Computed values

At the r²SCAN level, the (100) CdBeS2 surface in Pna21, no. 33 shows a γ_surf of 0.48 J/m^2. At the r²SCAN level, the (110) CaSm2Gd5N8 surface in I4/mmm, no. 139 shows a γ_surf of 0.97 J/m^2. According to r2SCAN+rVV10, the (001) Tl2LaCl5 surface in Pnma, no. 62 has a γ_surf of 0.30 J/m^2. According to r²SCAN, the (10-11) KBaScMoO6 surface in P63mc, no. 186 has a γ_surf of 0.74 J/m^2. According to r²SCAN, the (301) MgBeGa surface in Pnma, no. 62 has a γ_surf of 1.03 J/m^2. At the r²SCAN level, the (112) MgAu3 surface in I4/mmm, no. 139 shows a γ_surf of 1.03 J/m^2. According to r²SCAN, the (111) surface of LuNi3B2 in Cmmm (no spin) has a γ_surf of 2.15 J/m^2. At the r²SCAN level, the (221) surface of Heusler MgNi2In in Fm-3m (no spin) shows a γ_surf of 1.45 J/m^2. According to r²SCAN, the (001) scandium pyrosilicate surface in P-1, no. 2 has a γ_surf of 0.77 J/m^2. At the r²SCAN level, the (100) Gd5Rh11 surface in F-43m, no. 216 shows a γ_surf of 1.84 J/m^2. According to r²SCAN, the (100) surface of SmNi3Ge3 in I4/mmm (no spin) has a γ_surf of 1.21 J/m^2. According to r²SCAN, the (100) Al2TeO6 surface in P42/mnm, no. 136 has a γ_surf of 1.72 J/m^2.